Zr5HfN6 (#47), N-site O (site 4 of 4), 1 of 12 replaced by GGA-PBEsol -> average DOS within approximately ±0.4 eV of the Fermi level 0.321 states/eV per atom
Tl2Ba(10-10) surface (#194), t_film = 13.6 Å by GGA-PBEsol -> mean nearest-neighbour (NN) spacing 3.268 Å, slab thickness between the outermost nuclei 12.39 Å, closest atom–atom distance 3.115 Å